According to r2SCAN-L, a neutral Zr-on-W antisite in ZrWO4 (space group I41/amd) (24-atom cell) has an electronic density of states near the Fermi level (within about 0.4 eV) of 0.526 states/eV per atom.
According to PBEsol, the neutral hydrogen interstitial in monoclinic Ir₃Ni₇ (space group C2/m, No. 12) (supercell of 30 atoms) has an electronic density of states near the Fermi level (within about 0.4 eV) of 1.622 states/eV per atom.
According to PBEsol, trigonal MgLaSn (space group P31m, No. 157) has an electronic density of states near the Fermi level (within about 0.4 eV) of 0.778 states/eV per atom.
At the r2SCAN level, cubic CaAu₇ (space group Fm-3m, No. 225) shows an electronic density of states near the Fermi level (within about 0.4 eV) of 0.325 states/eV per atom.
At the mTASK level, orthorhombic Nb₅B₂As (space group Fmmm, No. 69) shows an electronic density of states near the Fermi level (within about 0.4 eV) of 0.249 states/eV per atom.
At the PBEsol level, a neutral titanium-on-hafnium antisite defect (site 3 of 3) in trigonal Hf₃Ti₂W₃C₄ (space group P3m1, No. 156) (supercell of 48 atoms) shows an electronic density of states near the Fermi level (within about 0.4 eV) of 0.747 states/eV per atom.
According to HSE06, a neutral sulfur vacancy (4-fold site) in orthorhombic HfMnInS₃ (space group Cmcm, No. 63) (supercell of 36 atoms) (remark: not the ground state) has an electronic density of states near the Fermi level (within about 0.4 eV) of 0.209 states/eV per atom, a spin polarization near EF of -63.22 %, a net magnetic moment of the simulation cell (spin only) of 23.18 μB and a maximum local spin moment of 4.175 μB.
According to PBEsol, a neutral aluminum-on-hafnium antisite defect in hexagonal HfCu₂Al (space group P6₃/mmc, No. 194) (supercell of 32 atoms) has an electronic density of states near the Fermi level (within about 0.4 eV) of 0.388 states/eV per atom.
At the HISS level, Ga substituting for Ni in δ-Al3Ni2 (space group P-3m1) (1 in 12) shows an electronic density of states near the Fermi level (within about 0.4 eV) of 0.176 states/eV per atom.
According to r2SCAN+D3(BJ), Ta substituting for Os in Li2OsCl6 (space group R-3) (1 in 4) has an electronic density of states near the Fermi level (within about 0.4 eV) of 0.241 states/eV per atom, a spin polarization near EF of -87.58 %, a net magnetic moment of the simulation cell (spin only) of 5 μB and a maximum local spin moment of 1.142 μB.
According to PBEsol, magnesium substituting for zinc (9-fold site) in monoclinic Ba₂Zn₂Al (space group C2/m, No. 12) (1 of 12 replaced) has an electronic density of states near the Fermi level (within about 0.4 eV) of 0.785 states/eV per atom.
At the PBEsol level, zirconium substituting for titanium in Ti₂GaN MAX phase (1 of 16 replaced) shows an electronic density of states near the Fermi level (within about 0.4 eV) of 0.430 states/eV per atom.